Calculations on a slab model of the orthorhombic Pca21 HfO2 (101) surface (free-standing, 8 cation layers) (polar axis c, with 3 NH3 taken up on each face per 36 Å² cell) with one-shot HSE06 on r2SCAN+rVV10 orbitals and geometries (remark: this method missed its lab check; it may have no barrier to the lower form; some molecules are loosely bound and turn easily; sensitive to the arrangement of H; only metastable; the k-mesh can miss a band edge) yield an E_vac − E_VBM(bulk) at the positive polar surface of 4.94 eV and an IE from the bulk valence band edge (P⁻ face) of 7.44 eV.
Calculations on the gas-phase dissociative electron attachment e⁻ + ZnH(vinyl) → Zn(vinyl) + H⁻ with CCSD(T)//ωB97X-D3(BJ) (remark: not checked against measurements) yield a thermochemical threshold Eth(0 K) of 2.71 eV.
With PBEsol on r2SCAN geometries, we obtain for interstitial Ga in NiSi (Pnma) (remark: not checked against measurements; it pushes an atom of Ni off its site) a solution energy of Ga relative to bulk Ga of 2.64 eV.
With ωB97M-V//ωB97X-D3(BJ), we obtain for the dissociation of OsI2⁻ into OsI⁻ and I in the gas phase (remark: not checked against measurements; includes a large, rough spin-orbit shift) a dissociation energy (T = 0 K) of 4.00 eV.
With B2GP-PLYP-D3(BJ)//ωB97X-D3(BJ), we obtain for the electron-attachment-induced fragmentation of vapor-phase ScF3 into ScF2⁻ and neutral F (remark: not checked against measurements) a thermochemical threshold Eth(0 K) of 5.66 eV.
With ωB97X-D3(BJ), we obtain for the gas-phase TaF5 + AlI3 ligand-exchange product complex before dissociation into TaF4I and AlFI2 (singlet) a r(Al–F) for the bond made in the reaction of 1.79 angstrom and a Mayer bond order of the Al–F bond formed in the reaction of 0.65.
With r2SCAN+rVV10, we obtain for free-standing pristine h-BN monolayer with one Ti adatom (where it lands) (remark: this method missed its lab check) an absolute out-of-plane displacement from the sheet mid-plane of 2.05 angstrom.
With r2SCAN-D4//ωB97X-D3(BJ), we obtain for gaseous SiEt(NMe2)2 (name: bis(dimethylamido)(ethyl)silicon) (remark: not checked against measurements) a vertical IP of 6.21 eV, a first adiabatic ionization energy of 5.20 eV, a vertical electron affinity (VEA) of 0.04 eV, an adiabatic electron affinity (EA_a) of 0.82 eV and a negative-ion vertical detachment energy of 1.37 eV.
With transition-state theory on HSE06-D3(BJ)//r2SCAN+rVV10, we obtain for the reaction O-H* + Ru(EtCp)2 → O-Ru(EtCp)* + EtCpH (Ru(EtCp)2 = bis(ethylcyclopentadienyl)ruthenium) at a full inhibitor layer of acetic acid (bound by AcOH + OH* → C2H3O2* + H2O; 0.7 per nm²) on methyl-terminated amorphous SiO2 with residual OH (2.8 Si-CH3 and 1.4 OH per nm²), a model of SiOCH (1.45 nm² cell, gas at 10 Pa) (remark: not checked against measurements; one patch of a glass that a learned potential made; the slab may have a lower form; with estimated vibrations) a log10 of the net rate per site in s⁻¹ at 150 °C, ignoring competing reactions of -24.9, a log10 of the net rate per site in s⁻¹ at 250 °C, ignoring competing reactions of -19.4 and a log10 of the net rate per site in s⁻¹ at 350 °C, ignoring competing reactions of -15.8.
With PBEsol, we obtain for the band of the antisymmetric Si-Cl stretch of Cl bonded to Si (2 modes per cell) at the reacting site after the step SiHCl3(g) → SiCl3* + H* (at two bonded surface atoms (bare Si and bare Si)) on (110)-oriented silicon with hydrogen surface termination outside the reaction site (1.3 nm² cell) (remark: the product may have lower forms) an intensity-weighted ⟨ν̃_harm⟩ of 550 cm⁻¹.
Calculations on tetrakis(ethylmethylamido)hafnium adsorbed on a full inhibitor layer of bis(dimethylamino)dimethylsilane (bound by SiMe2(NMe2)2 → SiC6H17N2* + ½ H2; 1.9 per nm²) on clean (0001) surface of ruthenium (1.57 nm² cell, gas at 10 Pa) with transition-state theory on optB88-vdW//r2SCAN+rVV10 (remark: not checked against measurements; with estimated vibrations) yield a log10(equilibrium coverage) of the molecularly adsorbed species at 250 °C, as a fraction of sites and with reactions neglected of -7.3.
With PBE0-D3(BJ)//ωB97X-D3(BJ), we obtain for the gas-phase dissociative ionization e⁻ + Zr(NH2)(NMe2) → Zr(NH2)⁺ + NMe2 + 2 e⁻ (remark: not checked against measurements; a ground state's spin is unsure) a thermochemical threshold Eth(0 K) of 9.72 eV.
Calculations on a Mg atom (bonded to 2 C, and to 4 Mo of the surface) of intact adsorbed MgCp2 on pristine molybdenum (110) substrate (coverage 0.89 per nm²) with PBEsol ΔSCF on r2SCAN+rVV10 geometries (remark: its lab check passed, but had no case like this; partly dissociated, with a bond stretched by over 18%; its calibration, in a metal, may not carry over) yield a Mg 2p3/2 binding energy (referenced to the Fermi level, calibrated to one measured line) of 49.67 eV.
Calculations on an O atom (bonded to C and Hf; accepting an H bond from O; one of 2 alike) of intact adsorbed Hf(OMe)4 on amorphous Al2O3 surface with OH at an areal density of 7.2 nm⁻² (coverage 0.90 per nm²) with HSE06 ΔSCF on r2SCAN+rVV10 geometries (remark: not checked against measurements; one small patch, and a learned potential made the glass; the surface is metastable, as it has a lower form; partly dissociated, with a bond stretched by over 18%; a bond of the surface opens) yield an O 1s binding energy shift relative to O bonded to C and Hf in gas-phase Hf(OMe)4 of -1.11 eV.
Calculations on gaseous BMe2(AsH3) (name: (arsine)dimethylboron) with binary-encounter-Bethe (BEB) theory on Hartree-Fock orbitals with an ωB97M-V threshold (remark: not checked against measurements) yield a total EI cross section (50 eV) of 13.5 Å², a total EI cross section (70 eV) of 13.8 Å², a total EI cross section (100 eV) of 13.0 Å², a total EI cross section (200 eV) of 9.81 Å², a total EI cross section (500 eV) of 5.54 Å² and a total EI cross section (1000 eV) of 3.31 Å².
Calculations on the first transition state encountered when liquid water cleaves the Ge-O bond of GeCl3-OGeH3 (a cluster representing GeO2) (3 further explicit waters, in pure water, associative path; at this point: Ge-O forms) with ωB97M-V/SMD//B3LYP-D4 (remark: the vibrations don't confirm a saddle) yield a Wiberg bond index (WBI) for the Ge-O bond to the departing group of 0.83, a central Ge atomic charge (IAO) of 1.25 e, an intrinsic atomic orbital (IAO) charge of the departing oxygen of -0.89 e and a Ge-O Wiberg bond order (forming bond) of 0.06.
With r2SCAN+rVV10, we obtain for wurtzite Al0.83Sc0.17N containing 16.7 at.% gallium relative to total cations (stress-free, one quasi-random Al32Sc8Ga8N48 cell, uniform polarization reversal through the layered hexagonal structure) (remark: this method missed its lab check; real films switch at far lower fields) a forward-switching intrinsic Ec, from the steepest gradient of the energy–polarization path of 25.4 MV/cm and a theoretical intrinsic coercivity from the steepest slope of the polarization-reversal path, backward of 25.2 MV/cm.
With r2SCAN-D4/SMD//B3LYP-D4 with no outer waters, we obtain for the complexation reaction [VO(OH)3] + C2H5NO2 ⇌ [VO2(C2H4NO2)(H2O)] + H2O in aqueous medium (ligand, in any protonation state: glycinate) (remark: not checked against measurements, and ωB97M-V/SMD's mean absolute error on binding constants is 8.1 log units) a logarithm of the equilibrium constant (log_10 K) at 25 °C of -0.8.
With optB88-vdW//rev-vdW-DF2, we obtain for the reaction TiCpCl3(g) + 2 SiCl4(g) + 8 H2(g) → TiSi2(s) + 5/2 C2H4(g) + 11 HCl(g) (remark: this method missed its lab check, putting depositions too far uphill) a ZPE-uncorrected reaction energy (electronic energies only) of 9.71 eV, a thermodynamic driving force as ΔG of reaction at 200 °C, each gas at 1 bar of 7.68 eV, a thermodynamic driving force as ΔG of reaction at 300 °C, each gas at 1 bar of 7.19 eV and a thermodynamic driving force as ΔG of reaction at 400 °C, each gas at 1 bar of 6.72 eV.
Calculations on Co_i in 4H-SiC (P6_3mc, No. 186) (in its lowest form at each charge) with DD-r2SCAN (remark: not checked against measurements) yield a minimum eigenvalue of the elastic dipole tensor P(q = +1), electron chemical potential at the VBM (positive for a defect that expands the host) of 5.7 eV, an intermediate principal value of the elastic dipole tensor (positive = expansive) for charge state +1, Fermi level at the VBM of 14.8 eV and a most positive principal value of the elastic dipole tensor for charge state +1, Fermi level pinned at the VBM (positive for an expansive defect) of 14.8 eV.
With RPBE at r2SCAN's lattice, we obtain for Al on Ga's site next to interstitial N in wurtzite GaN (P63mc) (charge -1, C1 symmetry) a nitrogen–nitrogen bond distance in the defect centre of 1.488 angstrom and an average Al–N bond length over 4 bonds to the defect Al of 1.902 angstrom.
With LAK on r2SCAN geometries, we obtain for an O atom (neighbours Ga at 1.82 Å (which has 4 O), Zn at 1.89 Å (4 O), Zn at 1.90 Å (4 O); 2.8 Å from the defect) at an O vacancy (charge +1; the missing O was bonded to 2 Ga and 2 Zn; nearest metals Zn at 1.6 Å, Ga at 1.8 Å, Ga at 2.3 Å, Zn at 2.4 Å and Ga at 3.4 Å) in non-crystalline In–Ga–Zn oxide with [In]:[Ga]:[Zn] = 1:3:2 (remark: not checked against measurements; a learned potential made the glass; this form is never the stable one in HSE06) a ¹⁷O isotropic hyperfine coupling constant of -41.9 MHz, a smallest-magnitude principal component of the oxygen-17 hyperfine interaction of -31.1 MHz, an oxygen-17 principal hyperfine parameter A of intermediate magnitude of -31.3 MHz and a principal value of A(¹⁷O) with the largest magnitude of -63.2 MHz.
Calculations on the second intermediate in the aqueous cleavage of the Si-O bond of SiH(OH)2-OSiH3 (a cluster model of hydrogen silsesquioxane) by HF with H3O⁺ (3 further explicit waters, etchant at 1 mol/L, its parts already together, associative path; at this point: adduct) with ωB97M-V/SMD//B3LYP-D4 yield a Wiberg bond index (WBI) for the Si-O bond to the departing group of 0.31, a central Si atomic charge (IAO) of 1.70 e, an intrinsic atomic orbital (IAO) charge of the departing oxygen of -0.84 e and a Wiberg bond index (WBI) for the new Si-F bond of 0.54.
With RPBE on rescaled r2SCAN geometries, we obtain for a free-standing (010) nanofilm (thickness 0.18 nm) of PtSi (Pnma, No. 62) (1 atomic layer) (remark: not checked against measurements; as cut, the layer is separate chains rather than a bonded sheet; partly reconstructed from the ideal cut) an E − E_bulk per atom at 0 K of 1.399 eV/atom and an effective surface energy γ_eff at 0 K (excess energy per nominal area) of 1.31 J m⁻².
Calculations on the gas-phase reaction MoO2Br2 → MoOBr2 + O with a collision-limit estimate on PBE0-D3(BJ) with Lindemann falloff (remark: not checked against measurements) yield a log10 of the upper limit to the rate constant in s⁻¹ at 300 °C in 100 Pa of N2 of -34.3.
With RPBE on rescaled r2SCAN geometries, we obtain for a free-standing (110) nanofilm (thickness 0.68 nm) of MoSi2 (I4/mmm, No. 139) (3 atomic layers) a DOS at EF of 0.559 states/(eV atom).
With B2GP-PLYP-D3(BJ)//ωB97X-D3(BJ), we obtain for gaseous ScOBr (name: bromooxoscandium) (remark: not checked against measurements; an electronic state is unsure) a vertical IP of 10.42 eV.
With r2SCAN with semicore states, we obtain for a Ga atom (bonded to 4 O at 1.77 to 1.88 Å) in non-crystalline In–Ga–Zn oxide with [In]:[Ga]:[Zn] = 5:1:3 (defect-free, quenched sample 2) (remark: such values missed their lab check; a learned potential made the glass; the sign means little, as η is near 1) a ⁷¹Ga C_Q of -18.8 MHz.
With r2SCAN+rVV10, we obtain for the short-circuited TiN(111)/wz-AlN(0001)/TiN(111) heterostructure with each electrode terminated by its Ti plane (6 cation planes thick, rock-salt TiN strained to fit the film, abrupt single-domain model) (remark: not checked against measurements) a minimum principal strain of the electrode matched to the film (tensile positive) of 3.9 % and a higher principal epitaxial strain of the electrode on the film (tensile positive) of 3.9 %.
With LAK on r2SCAN geometries, we obtain for an In atom (bonded to 5 O; 3.80 Å from the defect) at interstitial H (charge -1; as H on metal; nearest metals Zn at 1.7 Å, In at 2.0 Å, Zn at 2.5 Å, Ga at 3.1 Å and Zn at 3.1 Å) in amorphous In-Ga-Zn oxide (In:Ga:Zn = 1:1:2) (remark: such values missed their lab check, which had only other elements; a learned potential made the glass; usually not the lowest form at this charge; the sign means little, as η is near 1) a C_Q (e²qQ/h) of ¹¹⁵In of 182 MHz.
With HISS, we obtain for Mn on Ga's site in β-Ga2O3 (C2/m) (on the Ga site with 6 O neighbours at a mean 2.00 Å, net spin 3 μB at charge +1 and 4 μB at charge 0) (remark: such barriers missed their lab check, and real ones can be far lower) an electron capture barrier from Marcus theory (initial charge state +1) of 0.50 eV.
With ωB97M-V//ωB97X-D3(BJ), we obtain for the gas-phase dissociation Ru(CO)4(NCMe) → Ru(CO)3(NCMe) + CO (NCMe: acetonitrile) (remark: not checked against measurements) an energy required to break the bond at T = 0 K of 1.09 eV.